Computed values

[PBE] Hg4PbSiP4 (Amm2), on the lattice of Au4PbSiP4 (remark: doubtful): density of electronic states g(E) within roughly 0.2 eV on either side of the Fermi level = 0.333 states/eV per atom
[PBEsol] B2 nickel monoaluminide (Pm3̄m, #221): density of electronic states g(E) within roughly 0.2 eV on either side of the Fermi level = 0.413 states/eV per atom, mean Fermi speed = 7.027 10⁵ m/s